DFT results

crystal & system & theory & remark & result \\
\hline
polar orthorhombic (space group No. 29) Hf₀.₅Zr₀.₅O₂ co-substituted with Y (6.25% of cation sites) and Gd (6.25% of cation sites) plus compensating O-site vacancies (3.12% of O sites) & fully relaxed, single Hf₁₄Zr₁₄Y₂Gd₂O₆₂ SQS & GGA-PBEsol & not checked against measurements; 4f levels left out & calculated band gap (counting any defect levels) 3.70 eV \\
rutile-structured TiO₂ with V-for-Ti and N-for-O substitutions (1 and 1, respectively, per 8-f.u. supercell) & stress-free Cm structure, most stable atomic arrangement found & DD-PBE0 on r2SCAN+rVV10 geometries & not checked against measurements & calculated band gap 2.73 eV \\
polar Pca2₁ Hf₀.₅Zr₀.₅O₂ containing Sc on 6.25% of cation sites together with compensating O-site vacancies on 1.56% of O sites & (001) film, -2% biaxial strain, Hf₁₅Zr₁₅Sc₂O₆₃ SQS cell, homogeneous polarization switching via the tetragonal phase & HSE06 on r2SCAN+rVV10 geometries & - & calculated band gap (at the transition state) 5.49 eV \\
monoclinic (P21/c) ZrO2 with Gd on 6.25% of the cation sites and compensating vacancies on 1.56% of the O sites & clamped to the polar phase's (001) plane at -1% biaxial strain, in its own lowest orientation, one quasi-random Zr30Gd2O63 cell & LDA & not checked against measurements; 4f levels left out & calculated band gap (counting any defect levels) 3.65 eV \\